La6FeBi2 (P-62m) by r2SCAN+rVV10 -> lanthanum 5d occupation number per atom 2.3, mean energy of the filled lanthanum 5d states measured from the Fermi level -1.58 eV, lanthanum 4f occupation number per atom 0.1, mean energy of the filled lanthanum 4f states measured from the Fermi level -1.22 eV, iron 3d occupation number per atom 6.6, mean energy of the filled iron 3d states measured from the Fermi level -2.75 eV
BaAg2Zn2 (P-1) by r2SCAN meta-GGA -> barium 5p occupation number per atom 6.0, mean energy of the filled barium 5p states measured from the Fermi level -14.12 eV, silver 4d occupation number per atom 9.9, mean energy of the filled silver 4d states measured from the Fermi level -5.00 eV, zinc 3d occupation number per atom 10, mean energy of the filled zinc 3d states measured from the Fermi level -7.56 eV